DFT results

formula	symmetry	system	theory	remark	result
HgP₂	P6₃/mmc	Hg-site Ag, with 12.5% silver	r2SCAN	-	mean distance between the dopant and its 12 nearest neighbours 3.378 Å; change in cell volume per atom 3.515 %
Au₂Cu	I4/mmm	Au-site Ni, substituted fraction x = 1/18	r2SCAN	-	mean distance between the dopant and its 12 nearest neighbours 2.760 Å; change in cell volume per atom -1.581 %
NbRh₃	Pm3̄m	Rh-site Cu, with 16.7% copper	r2SCAN	-	mean distance between the dopant and its 12 nearest neighbours 2.723 Å; change in cell volume per atom -1.274 %
AlB2-type CrB₂	-	Cr-site Be, substituted fraction x = 1/8	r2SCAN	doubtful: the result may have an error that comes from the set-up or the analysis	mean distance between the dopant and its 12 nearest neighbours 2.302 Å